Calculated properties

an extra Au atom in amorphous Zr41Si11N48, relaxed from the largest voids, mean over sites | DFT-r2SCAN (remark: a learned potential made the glass) | Bader charge of Au at its equilibrium site: -0.93 e | volume assigned to gold at rest by Bader partitioning of the charge density: 24.7 Å³ | on-site magnetic moment of gold in its relaxed configuration: 0 μB | d_min(Au–X) at rest, X = any neighbouring atom: 2.48 Å
Ti3SiC2 (P63/mmc), Au migration by the interstitial mechanism | DFT-r2SCAN | Bader charge on Au at the saddle point: -1.77 e | m_Au at the TS: 0 μB | relaxation volume at the saddle point: 17.0 Å³ | minimum Au-Si distance at the transition state: 2.36 Å | minimum Au-Ti distance at the transition state: 2.66 Å
tetragonal SrTiO3 (I4/mcm), Au on Ti's site, charge -1, atom: Au with 6 O at 1.99 to 2.34 Å, part of the defect | DFT-r2SCAN | Au Bader charge q (ground state): 1.22 e
Ti2AlC (#194), Au on the Al site | DFT-r2SCAN | Au Bader charge: -1.95 e | Au magnetic moment: 0 μB | relaxation volume ΔV_rel: 0.9 Å³ | minimum Au-Ti distance: 2.89 Å | minimum Au-Al distance: 3.02 Å
nickel disilicide (#225), Au on the Ni site | DFT-r2SCAN | Au Bader charge: -1.74 e | Au magnetic moment: 0 μB | relaxation volume ΔV_rel: 15.7 Å³ | minimum Au-Si distance: 2.50 Å